Computed values

1. W_Ga near the a-HfO2/a-InGaZnO4 interface, 2.8 Å deep in a-InGaZnO4, measured from interface 1: TASK (remark: one site in one model; a metastable level in HSE06; the glass itself may hold the carrier; the same calculation in HSE06 missed its lab check) (+3/+2) charge transition level above the a-InGaZnO4 VBM 2.16 eV, (+2/+1) charge transition level above the a-InGaZnO4 VBM 2.09 eV
2. surface decomposition of CH3CH2CH2CH* to CH3CH2CH2C* + H* on the Al termination of θ-CuAl2(001): rev-vdW-DF2 (remark: this method missed its lab check; the surface itself rearranges) ETS − EIS, with the adsorbed reactant as initial state 1.36 eV
3. rutile GeO2, F_{O} center, charge state +1, free-carrier scattering neglected, defect concentration 1 × 10²⁰ cm⁻³: r2SCAN + T-matrix and Boltzmann transport (remark: this method missed its lab check on dopants that give free carriers; the defect's scattering is probably a little low) average rate of phonon scattering by defects at 1.5 THz 0.098 ns⁻¹, average rate of phonon scattering by defects at 2 THz 0.34 ns⁻¹, average rate of phonon scattering by defects at 3 THz 2.3 ns⁻¹, average rate of phonon scattering by defects at 4 THz 11 ns⁻¹, average rate of phonon scattering by defects at 6 THz 24 ns⁻¹, average rate of phonon scattering by defects at 8 THz 47 ns⁻¹
4. SiHN(CH3)2* dissociation to N(CH3)2* and SiH* on the silicon-terminated (021) surface of C49-phase TiSi2 (a < c < b setting): RPBE//rev-vdW-DF2 ETS − EIS, with the adsorbed reactant as initial state 0.14 eV